| compound | space group | case | functional | remark | result |
|---|---|---|---|---|---|
| MgAl2O4 spinel | Fd-3m | substitutional manganese on the aluminum site | DD-RSH-CAM | this charge state isn't settled | shortest Mn–O bond length, q = -1 2.13 Å; off-center displacement of Mn (charge state -1) 0.00 Å |
| hexagonal La2O3 | - | manganese interstitial | HSE06 hybrid DFT | - | shortest Mn–O bond length, q = -3 2.12 Å; shortest Mn–O bond length, q = -5 2.04 Å |
| Aurivillius-phase SrBi2Ta2O9 | Cmc2_1 | manganese interstitial | r2SCAN meta-GGA | - | shortest Mn–O bond length, q = +7 1.60 Å; shortest Mn–O bond length, q = +6 1.62 Å; shortest Mn–O bond length, q = +5 1.67 Å; shortest Mn–O bond length, q = +4 1.78 Å; shortest Mn–O bond length, q = +3 1.87 Å; shortest Mn–O bond length, q = +2 1.86 Å |
| cubic Dy2O3 | - | substitutional manganese on the dysprosium site, at the 8a Wyckoff position with 6 O nearest neighbours, average distance 2.28 Å | HSE06 hybrid DFT | this charge state isn't settled | shortest Mn–O bond length, q = 0 2.01 Å; off-center displacement of Mn (charge state 0) 0.00 Å; shortest Mn–O bond length, q = -1 2.27 Å; off-center displacement of Mn (charge state -1) 0.00 Å |